Calculated properties

With rev-vdW-DF2//r²SCAN+rVV10, we obtain for the (11$\bar{2}$0) face of 4H-SiC, initially bare, after adsorbing 0.9 HBr per square nanometre (1.07 nm² supercell) (remark: r2SCAN+rVV10 missed its lab check on level shifts) a shift of the vacuum level from the unmodified surface (against the potential deep in the slab) of 0.08 eV.
With r²SCAN+rVV10, we obtain for the initially clean α-Al$_2$O$_3$(1$\bar{1}$02) surface with 0.8 O atoms per nm² each replaced by 2 Cl (1.22 nm² supercell) a shift of the vacuum level from the unmodified surface (against the potential deep in the slab) of 0.84 eV.
Calculations on initially clean monoclinic WO$_3$(001) with 2.8 × 10¹⁴ O atoms per cm² replaced, each by 2 F atoms (1.08 nm² supercell) with rev-vdW-DF2//r²SCAN+rVV10 yield a shift of the vacuum level from the unmodified surface (against the potential deep in the slab) of 0.86 eV.
With rev-vdW-DF2//r²SCAN+rVV10, we obtain for AlN(0001), with NH2 on three in four of the top Al atoms and NH3 on the rest, after adsorbing 4.0 HCl per nm² (1.00 nm² cell) (remark: the polar slab has an unscreened field) a shift of the vacuum level from the unmodified surface (against the potential deep in the slab) of 0.88 eV.
With r²SCAN+rVV10, we obtain for the fluorinated anatase TiO$_2$ (001) surface bearing 4.7 terminal F/nm², after 2.3 O/nm² were each substituted by 2 F (1.28 nm² supercell) (remark: a rebuilt layer, which a real surface needn't reach) a shift of the vacuum level from the unmodified surface (against the potential deep in the slab) of 0.08 eV.